First-principles data

- La2Ni2GeAs (P-6m2): r2SCAN resistivity times mean free path, ρλ (along c) 152.4 10⁻¹⁶ Ω m²
- In4SnSb (P4mm): PBEsol resistivity times mean free path, ρλ (along c) 14.64 10⁻¹⁶ Ω m²
- NbNiGe (P4/nmm): r2SCAN resistivity times mean free path, ρλ (along c) 7.503 10⁻¹⁶ Ω m²
- Sc2Te (P63/mmc): r2SCAN resistivity times mean free path, ρλ (along c) 12.07 10⁻¹⁶ Ω m²